crystal & space group & case & theory & remark & result & expt. \\
\hline
ZrW5N6 & P-3m1 & - & LAK & - & density of states within about 0.4 eV of the Fermi energy 0.522 states/eV per atom & - \\
BaHO2V & No. 123 & - & BLYP & - & density of states within about 0.2 eV of the Fermi energy 0.456 states/eV per atom; spin polarization ratio near the Fermi energy 98.15 %; largest atomic spin magnetic moment 1.830 μ_B & - \\
AlPtY2 & No. 38 & - & DFT-HSE06 & - & volume 23.5 A^3/atom & - \\
ClGaS & No. 160 & - & r2SCAN+D3(BJ) & doubtful: two programs disagree under rev-vdW-DF2 & cell length c 18.29 Å & - \\
BaSr2In3Sn3H3 & R3 & - & PET-OMat-S (machine-learned potential) & - & formation energy from the elements -0.40 eV/atom & - \\
SrCo2Ge2 & I4/mmm & - & PBEsol+SOC & - & density of states within about 0.2 eV of the Fermi energy 0.482 states/eV per atom & - \\
As4Ga5N & No. 82 & - & DFT-PBEsol & - & S-wave velocity of the polycrystalline material 2.971 km/s; Debye temperature from elastic constants 363.3 K & - \\
ordered Sr0.75Ca0.25Se2 & No. 3 & - & AM05 & doubtful: the gap is so narrow that the bands may be inverted & reciprocal of the direction-averaged inverse hole effective mass 0.867 m₀ & - \\
TeTi5 & No. 65 & at 12 GPa & DFT (LDA) & - & calculated E_gap 0.00 eV & - \\
SiV3 & No. 123 & - & AM05 & - & formation energy from the elements -0.38 eV/atom & SiV3 (cubic, Pm-3n): formation enthalpy = -0.4014 eV/atom \\
GaIr3Y2 & No. 166 & - & DFT-HSE06 & doubtful: it includes the strain energy of another functional's geometry & formation energy from the elements -0.95 eV/atom & - \\
AsBaFe2Sb & No. 107 & on the lattice of BaMn2SbAs & PET-OMat-S (machine-learned potential) & - & minimum optical phonon frequency ω_min at the Γ point (imaginary modes negative) 74.79 cm^-1 & - \\